Sr3O(CO4) (I4/mcm), interstitial Li, in the growth that favours it most; r2SCAN with HSE06 band edges (remark: further charges may be stable); defect formation energy with EF halfway between the VBM and CBM 2.37 eV
AcCl3 (P63/m), zirconium replacing actinium, defect formation energy minimized over growth conditions; r2SCAN+rVV10 with HSE06 band edges; defect formation energy with EF halfway between the VBM and CBM 1.10 eV